DFT results

Cs2AgYCl6 (space group Fm-3m); r2SCAN+rVV10; formation enthalpy: -2.23 eV atom⁻¹
Na2Pd(CN)4 (space group P-1); r²SCAN; formation enthalpy: -0.13 eV atom⁻¹
rosiaite-type PbSb2O6; r2SCAN+rVV10; formation enthalpy: -1.60 eV atom⁻¹
Pd2ZrGa (space group Fm-3m); r²SCAN; formation enthalpy: -0.74 eV atom⁻¹
ZrSnF6 (space group Fm-3m); r²SCAN; formation enthalpy: -3.35 eV atom⁻¹
TiBeC (space group P-6m2); r²SCAN; formation enthalpy: -0.68 eV atom⁻¹
W3Pt (space group P21/m); r²SCAN; formation enthalpy: -0.10 eV atom⁻¹
CsBiSb (space group C2/m); r2SCAN+rVV10; formation enthalpy: -0.38 eV atom⁻¹
CaAg4Sb2 (space group R-3m); r²SCAN; formation enthalpy: -0.32 eV atom⁻¹
Zr4RhAs (space group I422); r2SCAN+rVV10; formation enthalpy: -0.81 eV atom⁻¹
CaCu2Zn3 (space group P6/mmm); GGA-PBEsol; formation enthalpy: -0.22 eV atom⁻¹
CsTlWO4 (space group P-1); r²SCAN; formation enthalpy: -2.07 eV atom⁻¹